DFT results

Compound & System & Functional & Remark & Result \\
\hline
amorphous InGaZnO_x (In/Ga/Zn molar ratio 1/1/4) & Ga atom (neighbours O at 1.83, 1.85 and 1.87 Å; H at 1.61 Å; nearest metal Zn at 2.97 Å; 1.61 Å from the defect) at an O vacancy holding one H (charge -1; as H on metal; the missing O was bonded to 1 In, 1 Ga and 2 Zn; nearest metals Ga at 1.9 Å, Zn at 2.1 Å, In at 2.4 Å, Zn at 2.6 Å and In at 3.3 Å) & HSE06 ΔSCF on r²SCAN geometries & not checked against measurements; a learned potential made the glass; it may ionize in a larger cell; metals trap two of the electrons, and in HSE06 such forms are almost never as stable as charge +1; without the cell's charged background, about 0.2 eV higher per unit of positive charge & Ga 2p binding energy relative to the average for gallium in the defect-free film 0.20 eV \\
pseudomorphic Al0.25Ga0.75N on GaN(0001) & Ga atom (bonded to 3 N at 1.94 Å; 2.0 Å from the defect's centre; 3.5 Å into the Al0.25Ga0.75N from the interface at the N face (000-1) of GaN) at an N vacancy (charge +1; 4.1 Å into the Al0.25Ga0.75N from the interface at the N face (000-1) of GaN) in a stack & HSE06 ΔSCF & atoms' shifts narrowly missed their lab check; one small model of the interface; the alloy is an ordered stand-in & ΔBE (Ga 2p, same atom, with defect minus without) 0.57 eV \\
amorphous InGaZnO_x (In/Ga/Zn molar ratio 2/1/1) & Ga atom (with a share of the trapped electrons; neighbours O at 1.91, 1.96 and 2.05 Å; nearest metal Zn at 2.49 Å; 1.65 Å from the defect) at an O vacancy holding one H (charge -1; as H on metal; the missing O was bonded to 1 Ga and 2 Zn; nearest metals Zn at 1.6 Å, Ga at 1.6 Å, Zn at 2.6 Å, Zn at 2.7 Å and Zn at 3.4 Å) & LAK ΔSCF on r²SCAN geometries & not checked against measurements; a learned potential made the glass; it may ionize in a larger cell; metals trap two of the electrons, and in HSE06 such forms are almost never as stable as charge +1; without the cell's charged background, about 0.2 eV higher per unit of positive charge & Ga 2p binding energy relative to the average for gallium in the defect-free film -0.40 eV \\
a-InGaO (In:Ga = 1:5) & Ga atom (neighbours O at 1.84, 1.84 and 1.86 Å; H at 1.67 and 1.93 Å; nearest metal In at 2.91 Å; 1.61 Å from the defect) at an O vacancy holding two H (charge 0; as two H on metals; the missing O was bonded to 1 In and 2 Ga; nearest metals Ga at 1.6 Å, Ga at 2.1 Å, In at 2.4 Å, Ga at 3.2 Å and Ga at 3.6 Å) & r²SCAN ΔSCF & not checked against measurements; a learned potential made the glass & Ga 2p binding energy relative to the average for gallium in the defect-free film -0.45 eV \\
a-InGaO (In:Ga = 2:1) & metal with a share of the trapped electrons at an O vacancy (charge 0) & LAK ΔSCF on r²SCAN geometries & not checked against measurements; a learned potential made the glass; some sites may ionize in a larger cell; some sites aren't minima in HSE06; some sites include a lasting rearrangement of the glass & Ga 2p BE shift vs. the defect-free film's Ga mean (average of 16 Ga sites) -0.45 eV; minimum Ga 2p core-level binding-energy shift over 16 Ga sites (relative to the Ga mean in the defect-free film) -0.89 eV; Ga 2p binding energy minus its mean over Ga atoms in the defect-free film, highest of 16 sites where the atom in question is Ga 0.05 eV; 1-sigma scatter of the Ga 2p core-electron binding energy shift (ΔCEBE) across 16 sites where the atom concerned is gallium 0.26 eV; mean shift in Ga 2p core-electron binding energy (ΔCEBE) across the 12 sites whose first coordination shell is 3 O, measured from the Ga average in the defect-free film -0.45 eV; mean shift in Ga 2p core-electron binding energy (ΔCEBE) across the 4 sites whose first coordination shell is 4 O, measured from the Ga average in the defect-free film -0.44 eV \\
Al2O3 on In0.5Ga0.5As(001) with cation termination & Ga atom (bonded to 2 O at 1.85 to 1.88 Å and 2 As at 2.43 to 2.44 Å; 1.9 Å from the defect's centre; 1.0 Å into the In0.5Ga0.5As from the interface) at an O vacancy (charge 0; at the interface) in a stack & PBEsol ΔSCF on HSE06 geometries & atoms' shifts narrowly missed their lab check; one small model of the interface; the alloy is an ordered stand-in; includes a wider rearrangement of the stack; its carriers may lie in a trap of the stack's own; atoms move off their sites & ΔBE(Ga 2p) vs. the interior average of defect-free In0.5Ga0.5As -0.56 eV; Ga 2p binding energy shift due to initial-state effects, relative to the line averaged over the In0.5Ga0.5As interior before the defect is introduced -1.11 eV; final-state contribution to the Ga 2p binding-energy shift relative to the mean line inside defect-free In0.5Ga0.5As 0.55 eV \\
amorphous Ga-Zn oxide (Ga:Zn = 5:1) & Ga atom (neighbours O at 1.83, 1.87, 1.97, 1.99 and 2.03 Å; nearest metal Ga at 2.92 Å; 2.38 Å from the defect) at interstitial H (charge +1; as a hydroxyl; nearest metals Ga at 2.3 Å, Ga at 2.4 Å, Ga at 2.5 Å, Ga at 2.6 Å and Ga at 3.4 Å) & HSE06 ΔSCF on r²SCAN geometries & not checked against measurements; a learned potential made the glass; includes a lasting rearrangement of the glass; without the cell's charged background, about 0.2 eV higher per unit of positive charge & Ga 2p binding energy relative to the average for gallium in the defect-free film 0.19 eV \\
amorphous Al2O3 on amorphous In3GaZn2O8 & Ga atom (bonded to 4 O at 1.85 to 1.92 Å; 4.8 Å from the defect's centre; 1.2 Å into the amorphous In3GaZn2O8 from the interface) at an O vacancy with added H (charge +3; 1.2 Å into the amorphous In3GaZn2O8 from the interface) in a stack & PBEsol ΔSCF on HSE06 geometries & atoms' shifts narrowly missed their lab check; one small model of the interface; includes a wider rearrangement of the stack; atoms move off their sites; the passivant doesn't stay bonded at the defect & ΔBE (Ga 2p, same atom, with defect minus without) 0.20 eV; ΔEB^initial(Ga 2p) vs. the same atom without the defect 0.34 eV; contribution of final-state screening to the gallium 2p XPS shift compared with the same atom without the defect -0.14 eV \\
amorphous InGaZnO_x (In/Ga/Zn molar ratio 3/2/1) & Ga atom (with a share of the trapped electrons; neighbours O at 1.85, 1.94, 2.00 and 2.08 Å; nearest metal In at 2.89 Å; 1.77 Å from the defect) at an O vacancy (charge 0; the missing O was bonded to 2 In, 1 Ga and 1 Zn; nearest metals In at 1.7 Å, Ga at 1.8 Å, Zn at 2.2 Å, In at 2.4 Å and In at 3.4 Å) & LAK ΔSCF on r²SCAN geometries & not checked against measurements; a learned potential made the glass & Ga 2p binding energy relative to the average for gallium in the defect-free film -0.38 eV \\
GaN capped with Si3N4 on its polar surfaces & Ga atom (bonded to 1 H at 1.76 Å and 4 N at 2.00 to 2.01 Å; bonded to the added H; 4.0 Å into the GaN from the interface at the N face (000-1) of GaN) at interstitial H (charge -1; 4.6 Å into the GaN from the interface at the N face (000-1) of GaN) in a stack & PBEsol ΔSCF on HSE06 geometries & atoms' shifts narrowly missed their lab check; one small model of the interface & ΔBE (Ga 2p, same atom, with defect minus without) -0.75 eV; ΔEB^initial(Ga 2p) vs. the same atom without the defect -0.71 eV; contribution of final-state screening to the gallium 2p XPS shift compared with the same atom without the defect -0.04 eV \\
a-GaZnO (Ga:Zn = 2:1) & Ga atom (with a share of the trapped electrons; neighbours O at 1.89, 1.90 and 1.97 Å; nearest metal Ga at 2.43 Å; 1.75 Å from the defect) at an O vacancy holding one H (charge -1; as H on metal; the missing O was bonded to 3 Ga; nearest metals Ga at 1.2 Å, Ga at 1.8 Å, Ga at 2.8 Å, Ga at 2.9 Å and Zn at 3.5 Å) & r²SCAN ΔSCF & not checked against measurements; a learned potential made the glass; metals trap two of the electrons; without the cell's charged background, about 0.2 eV higher per unit of positive charge & Ga 2p binding energy relative to the average for gallium in the defect-free film -0.46 eV \\
a-InGaO (In:Ga = 1:2) & Ga atom (with a share of the trapped electrons; neighbours O at 1.84, 1.89 and 1.94 Å; nearest metal In at 2.74 Å; 1.8 Å from the defect) at an O vacancy (charge 0; the missing O was bonded to 2 In and 1 Ga; nearest metals In at 1.8 Å, Ga at 1.8 Å, In at 2.5 Å, Ga at 3.6 Å and Ga at 3.6 Å) & HSE06 ΔSCF on r²SCAN geometries & not checked against measurements; a learned potential made the glass & Ga 2p binding energy relative to the average for gallium in the defect-free film -0.48 eV \\
amorphous InGaZnO_x (In/Ga/Zn molar ratio 2/3/1) & Ga atom (with a share of the trapped electrons; neighbours O at 1.88, 1.91 and 1.95 Å; nearest metal In at 2.65 Å; 1.81 Å from the defect) at an O vacancy (charge 0; the missing O was bonded to 1 In and 2 Ga; nearest metals In at 1.3 Å, Ga at 1.8 Å, Ga at 2.4 Å, In at 3.3 Å and Zn at 3.5 Å) & HSE06 ΔSCF on r²SCAN geometries & not checked against measurements; a learned potential made the glass & Ga 2p binding energy relative to the average for gallium in the defect-free film -0.45 eV \\
gallium antimonide (GaSb) & antimony on the gallium site, charge +2, atom: Ga with 4 Sb at 2.64 to 2.68 Å, 4.4 Å from the defect & PBEsol ΔSCF on r²SCAN geometries & such values missed their lab check, which had only other elements; one k-point can split like atoms by about 0.3 eV & Ga 2p BE shift vs. pristine crystal 0.40 eV \\
a-GaZnO (Ga:Zn = 1:1) & Ga atom (neighbours O at 1.81, 1.83, 1.85 and 1.87 Å; nearest metal Zn at 3.17 Å; 2.56 Å from the defect) at interstitial H (charge +1; as a hydroxyl; nearest metals Ga at 2.4 Å, Zn at 2.5 Å, Ga at 2.6 Å, Zn at 3.1 Å and Zn at 3.1 Å) & LAK ΔSCF on r²SCAN geometries & not checked against measurements; a learned potential made the glass; includes a lasting rearrangement of the glass; without the cell's charged background, about 0.2 eV higher per unit of positive charge & Ga 2p binding energy relative to the average for gallium in the defect-free film 0.21 eV \\
amorphous Ga-Zn oxide (Ga:Zn = 1:5) & Ga atom (neighbours O at 1.81, 1.84 and 1.85 Å; H at 1.61 Å; nearest metal Zn at 2.95 Å; 1.61 Å from the defect) at an O vacancy holding one H (charge +1; as H on metal; the missing O was bonded to 1 Ga and 3 Zn; nearest metals Zn at 1.9 Å, Ga at 2.0 Å, Zn at 2.0 Å, Zn at 2.4 Å and Zn at 3.1 Å) & r²SCAN ΔSCF & not checked against measurements; a learned potential made the glass; without the cell's charged background, about 0.2 eV higher per unit of positive charge & Ga 2p binding energy relative to the average for gallium in the defect-free film -0.51 eV \\